Computed values

As4 Hf2 Ni1 Pd3 Zr1 [Pm] by DFT (r2SCAN) => density of states at the Fermi level with spin-orbit coupling 0.12 per eV per atom
Cr1 Se4 Te1 [P2/m] by r2SCAN+rVV10 => density of states at the Fermi level with spin-orbit coupling 0.26 per eV per atom